Within r2SCAN+rVV10, tricarbonyl(trimethylenemethane)ruthenium adsorbed on a full inhibitor layer of (dimethylamino)trimethylsilane (bound by SiMe3(NMe2) → SiC5H14N* + ½ H2; 0.9 per nm²) on clean NiSi(010) (Pnma setting, b the shortest axis) (lateral cell area: 1.13 nm²) (remark: the slab has a lower form) is found to have a nearest-neighbor distance from the molecule's Ru to surface Si of 2.56 Å, a nearest-neighbor distance from the molecule's C to surface Ni of 1.85 Å, a nearest-neighbor distance from the molecule's C to surface Si of 1.90 Å, an elevation of the precursor's Ru above the highest non-hydrogen atom of the undisturbed layer of -2.5 Å and a Bader charge of the adsorbate of -1.67 e.